Calculated properties

DFT (PBEsol) gives PtFeCo3Ni3 (P4mm) an energy of formation of -0.04 eV per atom.
PET-OMat-S (machine-learned potential) predicts that ordered Ga<sub>0.25</sub>In<sub>0.75</sub>P<sub>0.25</sub>Sb<sub>0.5</sub>As<sub>0.25</sub> (No. 6) has an energy of formation of -0.17 eV per atom.
In experiments on AlTa (phase not stated), the formation enthalpy is -19.2 kcal/mol (298 K). r2SCAN meta-GGA predicts that AlTa (P3m1) has an energy of formation of -0.04 eV per atom.
PBE+U predicts that silver vanadium oxide (Ag<sub>7</sub>VO<sub>6</sub>) (No. 146) has an energy of formation of -0.72 eV per atom.
WC gives barium nitride (Ba<sub>2</sub>N) (No. 166) (remark: doubtful: it includes the strain energy of another functional's geometry) an energy of formation of -0.49 eV per atom.
PW91 gives ruthenium cobalt iridium silicide (Ru<sub>2</sub>CoIrSi<sub>8</sub>) (No. 160) (remark: doubtful: it includes the strain energy of another functional's geometry) an energy of formation of -0.30 eV per atom.
PBE+D3(BJ) gives ordered Sn<sub>0.5</sub>Ge<sub>0.5</sub>O<sub>2</sub> (No. 9) (remark: doubtful: it includes the strain energy of another functional's geometry) an energy of formation of -1.43 eV per atom.
r2SCAN meta-GGA gives TaWCrP3 (P3m1) (remark: doubtful: it includes the strain energy of another functional's geometry) an energy of formation of -0.55 eV per atom.
revTPSS gives tin mercury zinc sulfide (SnHg<sub>2</sub>Zn<sub>2</sub>S<sub>5</sub>) (No. 44) an energy of formation of -0.34 eV per atom.
MACE-MPA-0 (machine-learned potential) gives TiNiAl (P3m1) an energy of formation of -0.24 eV per atom.
PET-OMat-S (machine-learned potential) gives ordered In<sub>0.375</sub>Ga<sub>0.5</sub>Al<sub>0.125</sub>N (No. 6) an energy of formation of -0.38 eV per atom.
PET-OMat-S (machine-learned potential) predicts that the Ba-Mn-Pb compound BaMnPb<sub>2</sub> (No. 139) has an energy of formation of -0.08 eV per atom.